Q: What does PBEsol+D3(BJ) give for In1 Sb1 Te3 (space group R3m) (remark: doubtful: it includes the strain energy of another functional's geometry)?
A: The E_form is -0.16 eV/atom.

Task: estimate the PBE+D3(BJ) result for Br2 I2 In1 Li1 (space group P2/m).
Answer: average interlayer spacing 6.594 Å

Task: estimate the DFT-PBEsol result for C1 Sn1 Te1 Zn1 (space group R3m).
Answer: density of states within about 0.2 eV of the Fermi energy 0.303 states/eV per atom and Fermi velocity averaged over the Fermi surface 5.128 10⁵ m/s

Task: estimate the LDA (VWN) result for the (111) surface of MoIr3 (space group Pm-3m) (4.4 Å film) (remark: doubtful: it includes the strain energy of another functional's geometry).
Answer: γ_surf 2.78 J m⁻²